{"formula": "ordered In0.75Ga0.25Se", "sg": "#160", "case": "Se-site Br (site 3 of 4), on 1 of 16 sublattice sites", "xc": "rVV10", "substitution energy [eV]": 0.30}
{"formula": "AlB2-type MgB2", "case": "Mg-site Be, on 1 of 24 sublattice sites", "xc": "DFT-PBEsol", "substitution energy [eV]": 1.13}